compound, symmetry, case, lab value, theory, remark, result
Ba2ZrNbO6, P4/mmm, "Cl substituting for O (next to 2 Zr), 8.33% Cl", -, GGA-PBEsol, -, D(E) averaged from about 0.4 eV below to about 0.4 eV above E_F 0.250 states/eV per atom
orthorhombic HfVSi4(010) slab, "Amm2, No. 38", 5.4 Å film, -, PET-OMat-S (machine-learned potential), -, E_surf 1.79 J/m2
rhombohedral Pb4SnS2Te3, "R-3m, No. 166", -, -, r²SCAN, doubtful, hole effective mass (harmonic mean over directions) 0.116 mₑ
monoclinic NiCu(110) slab, "C2/m, No. 12", 7.1 Å film, -, GGA-PBEsol, -, D(E) averaged from about 0.2 eV below to about 0.2 eV above E_F 1.239 states/eV per atom; spin polarization near the Fermi level -69.06 %; max. atomic spin moment m_s 0.557 μ_B
Al4PAs3, R3m, "Se substituting for P, 1 in 4", -, GGA-PBEsol, -, substitution energy 0.49 eV
SiO2, Pna21, "(010) surface, 7.1 Å film", SiO2 (phase not stated): electron affinity = 0.9 eV, r²SCAN, -, electron affinity (EA) 3.91 eV
rhombohedral Ga2PSb(11-20) slab, "R3m, No. 160", 8.1 Å film, -, LDA, -, avg. NN distance r_NN 2.398 Å; film thickness t from the outermost nuclear positions 7.150 Å; separation of the closest pair of atoms 2.315 Å
tetragonal CdHgTe2, "P-4m2, No. 115", -, -, PET-MAD-S 1.6 (machine-learned potential), -, G_Hill 8.38 GPa; Young's modulus (Voigt–Reuss–Hill average) 23.41 GPa; alloy formation enthalpy from the F-43m parent compounds HgTe and CdTe 0.830 meV/atom; ν (Hill average) 0.397; polycrystalline longitudinal sound velocity 2.714 km s⁻¹; polycrystalline transverse sound velocity 1.121 km s⁻¹